Computed values

Crystal, Space group, System, Theory, Calculated Eg (direct) [eV]
cesium copper sulfide (CsCuS), "Cmcm, #63", "(100) surface, film thickness 10.5 Å", WC, 1.133
germanium carbide, "P2/m, #10", "2D sheet, 2 layers thick", HISS, 1.777